Computed values

| Compound | Symmetry | System | Theory | Remark | Result |
|---|---|---|---|---|---|
| B-O bond breaking by acid hydrolysis (H$_3$O⁺, aqueous) in the B(OH)$_2$-OB(OH)$_2$ cluster model of B$_2$O$_3$ | - | 3 extra explicit H2O, [etchant] = 1 M, associative pathway | LC-ωPBE-D3(BJ)/SMD//B3LYP-D4 | this method missed its lab check; the change with temperature is unreliable; probably too high, as the hydronium must stay beside the bond | log10 of the Eyring rate per bond in s⁻¹ (80 °C, 1 mol/L of etchant) 1.3; log10 of the Eyring rate per bond in s⁻¹ (160 °C, 1 mol/L of etchant) 1.6 |
| a-In-Zn-O (cation ratio In:Zn = 1:1) | - | O atom (bonded to 2 In and 2 Zn at 2.02 to 2.17 Å), defect-free quenched configuration #1 | LAK on r2SCAN geometries | such values missed their lab check; a learned potential made the glass | quadrupole coupling C_Q of ¹⁷O -2.46 MHz |
| α-cristobalite SiO$_2$(101) with 4.9 single Si-OH groups per nm² | - | reaction O-SiMe2(NMe2)* + O → O-SiMe2(NMeCH2)* + OH (hydrogen abstraction by a radical; following O-H* + SiMe2(NMe2)2 → O-SiMe2(NMe2)* + HNMe2; the grafted Si is bonded to one O of the surface), surface supercell of 1.63 nm² | HSE06-D3(BJ)//r2SCAN+rVV10 | not checked against measurements | reaction energy (from the separated reactants to the separated products) -0.42 eV |
| gaseous Y(SH)2 | - | name: bis(sulfanyl)yttrium | binary-encounter-Bethe (BEB) theory on Hartree-Fock orbitals with an ωB97M-V threshold | not checked against measurements; Hartree-Fock's electronic state may differ from DFT's | electron-impact ionization rate coefficient (Maxwellian electrons, kT = 2 eV) 1.7e-15 m³/s; electron-impact ionization rate coefficient (Maxwellian electrons, kT = 3 eV) 8.1e-15 m³/s; electron-impact ionization rate coefficient (Maxwellian electrons, kT = 5 eV) 3.5e-14 m³/s; electron-impact ionization rate coefficient (Maxwellian electrons, kT = 10 eV) 1.3e-13 m³/s |
| gas-phase reaction GeH3Cl → GeH2Cl + H | - | - | ωB97M(2)//PBE0-D3(BJ) | - | bond dissociation enthalpy at 298 K 350.3 kJ/mol |
| polar orthorhombic (Pca21) ZrO2 with Sr on 6.25% of the cation sites and compensating vacancies on 3.12% of the O sites | - | (001) film at -2% biaxial strain, one quasi-random Zr30Sr2O62 cell | HSE06 on r2SCAN+rVV10 geometries | not checked against measurements | calculated band gap (counting any defect levels) 5.12 eV |
| bare C54-TiSi2(001) | - | surface Si atom (bonded to Si and 4 Ti, and to Hf of the adsorbate; level with the adsorbate-free surface's top heavy atom; one of 2 alike) beside intact adsorbed HfI4, coverage 0.64 per nm² | r2SCAN+rVV10 | the thin slab distorts; the surface is metastable, as it has a lower form | bond length Si-Si 2.47 Å; shortest bond length Si-Ti 2.57 Å; longest bond length Si-Ti 2.81 Å; bond length Si-Hf (to the adsorbate) 2.59 Å |
| an isolated pair of neutral Cu and La atoms | - | lowest electronic state found, spin-unrestricted | scalar-relativistic Hartree-Fock | unlike r2SCAN's | net number of unpaired spins (0.3 Å apart) 2; net number of unpaired spins (0.35 Å apart) 2; net number of unpaired spins (0.4 Å apart) 2 |
| monoclinic (P21/c) Hf0.5Zr0.5O2 with La on 6.25% of the cation sites, Ga on 6.25% of the cation sites and compensating vacancies on 3.12% of the O sites | - | stress-free, one quasi-random Hf14Zr14La2Ga2O62 cell | DFT (r2SCAN) | - | mean static permittivity (at fixed strain) 21.5; lowest principal static permittivity (at fixed strain) 17.9; middle principal static permittivity (at fixed strain) 22.1; highest principal static permittivity (at fixed strain) 24.4 |
| a parallel bilayer of GaS on H-MoTe2 in AbA CaaC stacking | - | sites lettered from the bottom, anions in capitals, strained to a common lattice | optB86b-vdW | not checked against measurements | valence band maximum relative to the vacuum above -5.046 eV; conduction band minimum relative to the vacuum above -3.989 eV |
| amorphous form of InGaZnO$_4$ | - | O atom (bonded to 1 In and 3 Zn; 3.96 Å from the defect) at an O vacancy holding two H (charge +2; as one H on metal and a hydroxyl; the missing O was bonded to 3 In and 1 Zn; nearest metals Zn at 1.7 Å, In at 2.2 Å, In at 2.3 Å, In at 2.5 Å and Zn at 3.0 Å) | HSE06 on r2SCAN geometries | such values missed their lab check; a learned potential made the glass; the sign means little, as η is near 1 | quadrupole coupling C_Q of ¹⁷O -1.42 MHz |
| a-Ga-Zn-O (cation ratio Ga:Zn = 5:1) | - | O atom (neighbours Ga at 1.86 Å (which has 3 O), Ga at 1.96 Å (5 O), Ga at 2.05 Å (6 O), Ga at 2.19 Å (5 O); 2.83 Å from the defect) at an O vacancy (charge +1; the missing O was bonded to 3 Ga; nearest metals Ga at 1.8 Å, Ga at 2.0 Å, Ga at 2.3 Å, Ga at 3.2 Å and Ga at 3.7 Å) | LAK on r2SCAN geometries | a learned potential made the glass; this form is never the stable one in HSE06 | net s spin on the atom (in its PAW sphere) 0.007 electrons; net p spin on the atom (in its PAW sphere) 0.049 electrons |
| Si-Si bond oxidation by H$_2$O$_2$ in water (silicon cluster model SiH$_2$(OH)-SiH$_2$F) | - | 3 additional explicit water molecules, 1 M etchant, stepwise oxidation | PBE0-D3(BJ)/SMD//B3LYP-D4 | this method missed its lab check | Gibbs energy of the reactant complex relative to the separated reactants (25 °C) 16.0 kJ/mol; Gibbs energy of the intermediate relative to the separated reactants (with the bond whole, 25 °C) 25.8 kJ/mol; Gibbs energy of the second transition state relative to the separated reactants (Si-O forms, Si-Si breaks, O-O breaks and 2 H transfers, 25 °C) 51.7 kJ/mol; Gibbs energy of the product complex relative to the separated reactants (25 °C) -535.4 kJ/mol |
| bixbyite In2O3 | Ia-3 | Na on In's site, C2-symmetric In site, neutral | DFT (r2SCAN) | - | distance from Na to O (the 2 nearest O) 2.23 Å; stretching force constant between Na and O (the 2 nearest O) 2.7 eV/Å²; distance from Na to O (the 3rd to 4th nearest O) 2.25 Å; stretching force constant between Na and O (the 3rd to 4th nearest O) 2.4 eV/Å²; distance from Na to O (the 5th to 6th nearest O) 2.31 Å; stretching force constant between Na and O (the 5th to 6th nearest O) 1.6 eV/Å² |
| Nb(110) with 0.8 F per nm² on its terrace | - | etch step *NbOF + *F → NbOF2(g) (the Nb is an adatom, and takes F from the terrace), 1.23 nm² cell | RPBE//r2SCAN+rVV10 | not checked against measurements; a higher saddle may lie on the way | activation barrier 0.62 eV; reverse barrier (from the adsorbed products) 0.10 eV |
| H abstraction from H$_2$O* to give OH* and H* on Ru(0001) bearing 1.3 PhEt per nm² | - | 1.59 nm² cell, PhEt: ethylbenzene | harmonic transition-state theory on RPBE//rev-vdW-DF2 | - | log10 of the forward rate constant in s⁻¹ (200 °C) 7.3; log10 of the forward rate constant in s⁻¹ (300 °C) 8.3; log10 of the forward rate constant in s⁻¹ (400 °C) 8.9; log10 of the backward rate constant in s⁻¹ (300 °C, per site at unit coverages) 5.3 |
| lone Zn atom on a substrate-free pristine 1T-PtSe$_2$ single layer | - | - | r2SCAN+rVV10 | not checked against measurements | barrier to pass through the sheet from its deepest site 2.06 eV |
| Mg$_2$Pb | Pnma, #62 | r²SCAN meta-GGA geometry, axes labelled c, a, b from longest to shortest | hybrid DFT (HSE06) | - | product ρλ of resistivity and mean free path (constant mean free path, along a) 27.7 ×10⁻¹⁶ Ω m²; product ρλ of resistivity and mean free path (constant mean free path, along b) 23.9 ×10⁻¹⁶ Ω m²; product ρλ of resistivity and mean free path (constant mean free path, along c) 35.2 ×10⁻¹⁶ Ω m²; product ρλ of resistivity and mean free path (constant mean free path, from the conductivity's mean over directions) 28.2 ×10⁻¹⁶ Ω m² |
| Ir | Fm$\bar{3}$m, #225 | diffusion of interstitial S, exposed to H$_2$S and H$_2$ at 1 bar each, extrapolated from infinite dilution, ignoring compound formation | PBEsol + harmonic transition-state theory on rescaled r2SCAN geometries and vibrations | not checked against measurements; the small cell strains the interstitial, raising its energy; the small cell strains the saddle, raising its energy | log10 of the permeability in atoms/(m s) (100 °C) -77.1; log10 of the permeability in atoms/(m s) (400 °C) -34.0; log10 of the permeability in atoms/(m s) (800 °C) -14.0 |
| HfO$_2$ on the In-terminated InP(001) surface | - | P atom (bonded to 4 In at 2.58 to 2.67 Å; 1.8 Å into the InP from the interface) in a stack | r2SCAN ΔSCF on HSE06 geometries | atoms' shifts narrowly missed their lab check; one small model of the interface | core-level P 2p binding-energy shift (relative to the mean line inside the InP) 0.07 eV |
| bare Mo(110) | - | reaction AlEt3 → AlEt2* + Et* (AlEt3 = triethylaluminium) at a full inhibitor layer of aniline (bound by aniline → C6H6N* + ½ H2; 2.6 per nm²), 1.54 nm² cell, gas at 10 Pa | transition-state theory on optB88-vdW//r2SCAN+rVV10 | not checked against measurements; an upper limit; from a constrained structure, not a true saddle; the final products' energy is unknown; the inhibitors move aside, over an unknown barrier; the true top may be higher; with estimated vibrations | log10 of the net rate per site in s⁻¹, ignoring competing reactions (150 °C) -26.3; log10 of the net rate per site in s⁻¹, ignoring competing reactions (250 °C) -21.8; log10 of the net rate per site in s⁻¹, ignoring competing reactions (350 °C) -18.7 |
| Si(100)-(2×1), with one OH and one H on each dimer, and every OH on the same side of the row | - | reaction O-H* + SiH2(NEt2)2 → O-SiH2(NEt2)* + HNEt2 (first ligand exchange), 1.18 nm² cell | ωB97M-V//r2SCAN+rVV10 | r2SCAN+rVV10 missed its lab check on barriers; crowded by its periodic images | activation barrier (from the adsorbed state) 0.30 eV; transition-state energy (relative to the separated reactants) -0.58 eV; reverse barrier (from the adsorbed products) 0.87 eV |
| free-standing α-PbO$_2$-type (Pbcn) SnO$_2$(100) slab with 6 cation layers | - | 2 adsorbed HF per face per 30 Å² surface unit cell, indices based on a 4.7 × 5.7 × 5.2 Å unit cell | one-shot HSE06 on r2SCAN+rVV10 orbitals and geometries | not checked against measurements | surface energy (mean of both faces, relative to the crystal and free HF at 0 K) -0.58 J/m2; energy relative to the bulk rutile (P42/mnm) phase and free HF at 0 K -122.1 meV per cation; energy of the crystal that it was cut from relative to the bulk rutile (P42/mnm) phase 59.5 meV per cation; energy change from the bare film (per HF taken up, negative if favorable) -2.227 eV |
| Al(110) substrate with a pseudomorphic Ir coating | - | film thickness of 3 monolayers | r2SCAN+rVV10 | the first layer mixes with or tears the substrate; a form with a torn or sheared substrate is lower | work function 5.42 eV; shortest distance from the first layer to substrate Al 2.44 Å; magnitude of the top layer's Hirshfeld spin moment per atom 0.00 μB; top layer's d-band centre relative to the Fermi level -2.16 eV |
| hydroxylated anatase TiO$_2$(001) (4.7 terminal OH nm⁻²) | - | reaction O-Ti(OiPr)3* + H2O → O-Ti(OH)(OiPr)2* + iPrOH (co-reactant's ligand exchange; following O-H* + Ti(OiPr)4 → O-Ti(OiPr)3* + iPrOH; the grafted Ti is bonded to one O and one OH of the surface), surface supercell of 1.28 nm² | r2SCAN+rVV10 | not checked against measurements; other bonds change too | reaction energy (from the separated reactants to the separated products) 0.43 eV; reaction energy (from the separated reactants to the adsorbed products, before desorption) -0.16 eV; desorption energy of the gaseous product 0.60 eV |
| 5-layer stack of WS2 in AbA BcB AbA BaB CbC stacking | - | stacking written from the bottom layer up, anion sites capitalized | optB86b-vdW | not checked against measurements | spacing between the facing atomic planes of layers 1 and 2 (from the bottom) 3.067 Å; spacing between the facing atomic planes of layers 2 and 3 (from the bottom) 3.066 Å; spacing between the facing atomic planes of layers 3 and 4 (from the bottom) 3.074 Å; spacing between the facing atomic planes of layers 4 and 5 (from the bottom) 3.067 Å |
| CH$_2$NC(a) → CH$_2$(a) + CN(a), CoAl(110), Al/Co termination | - | - | optB88-vdW//rev-vdW-DF2 | the same calculation in rev-vdW-DF2 missed its lab check; the program warned about an electronic state; the barrier may be far too high, as the path may not begin at the reactant's lowest pose | activation barrier from the adsorbed reactant 0.73 eV |
| a rearranged form of amorphous HfO2 with F, after adsorbing 5.0 HF per nm² | - | 1.20 nm² cell | r2SCAN+rVV10 | a rebuilt layer, which a real surface needn't reach; one patch of a glass that a learned potential made | mean Bader charge before the modification (surface Hf bonded to 1 F of the added atoms) 2.68 e; mean Bader charge after the modification (surface Hf bonded to 1 F of the added atoms) 2.75 e; mean length of the intact back bonds to F, O before the modification (surface Hf bonded to 1 F of the added atoms) 2.082 Å; mean length of the intact back bonds to F, O after the modification (surface Hf bonded to 1 F of the added atoms) 2.110 Å |
| SiF2I2(a) → SiFI2(a) + F(a) on the Si-terminated (111) face of NiSi2 | - | - | r2SCAN+rVV10//rev-vdW-DF2 | the same calculation in rev-vdW-DF2 missed its lab check; only an estimate, as no saddle converged | activation barrier from the adsorbed reactant 0.61 eV; energy of the transition state relative to the gas-phase reactant 0.10 eV |
| C-type Sc$_2$O$_3$ | - | $\mathrm{Va_{Sc}}$–$\mathrm{Va_{O}}$ pair, energetically preferred configuration in each charge state | hybrid DFT (HSE06) | the supercell may bias an open shell's anisotropy; not checked against measurements | transition level above the valence band top at a hydrostatic volume change of -1.5% (-2/-3) 5.465 eV; transition level above the valence band top at a hydrostatic volume change of +1.5% (-2/-3) 5.386 eV; transition level above the valence band top at -2% biaxial strain in the (001) plane in the most favourable orientation (-2/-3) 5.433 eV; transition level above the valence band top at +2% biaxial strain in the (001) plane in the most favourable orientation (-2/-3) 5.301 eV; transition level above the valence band top at -1% strain under uniaxial stress along [110] in the most favourable orientation (-2/-3) 5.422 eV; transition level above the valence band top at +1% strain under uniaxial stress along [110] in the most favourable orientation (-2/-3) 5.386 eV |
| substitutional Ta atom occupying the Li site at the (11$\bar{2}$0) wall between 180° domains in R3c LiTaO$_3$ | - | Y-type wall, q = +4, defect at (0.25, 0.25, 0.25) in the rhombohedral cell of the paraelectric parent, 81 Å² of wall per defect | PBEsol on r2SCAN+rVV10 geometries | not checked against measurements; the periodic cell distorts the wall's potential step; uncorrected for its images' field, which can attract the wall | barrier for the wall to step through the defect (easier direction) 1.105 eV; barrier for the wall to step through the defect (harder direction) 1.123 eV; highest overall climb for the wall to pass the defect (easier direction) 1.134 eV; highest overall climb for the wall to pass the defect (harder direction) 1.167 eV |
| gas-phase conversion of MoCl$_5$ to Mo(SiHCl$_2$)Cl$_4$ via silylation by SiH$_2$Cl$_2$ with release of HCl | - | - | PW6B95-D3(BJ)//ωB97X-D3(BJ) (ωB97X-V for some structures) | not checked against measurements | activation enthalpy at 298 K (from separated reactants, doublet path) 82.6 kJ/mol |